First-principles data

## CH2NH2* dissociation to CH2NH* + H* at the (10-15) surface of ruthenium
harmonic transition-state theory on rev-vdW-DF2 results
remark: this method missed its lab check on barriers
log10 k_fwd (s⁻¹) at 200 °C: 4.2
log10 k_fwd (s⁻¹) at 300 °C: 5.7
log10 k_fwd (s⁻¹) at 400 °C: 6.9
log10(k_rev/s⁻¹) at 300 °C, per site at unit coverages: 2.1